tetragonal Ca₄Zr₃O₁₀ [I4/mmm] by r2SCAN => reciprocal of the direction-averaged inverse hole effective mass 1.429 m₀
orthorhombic Sr₃SnSe₄ [Cmmm] by optB88-vdW => reciprocal of the direction-averaged inverse hole effective mass 0.625 m₀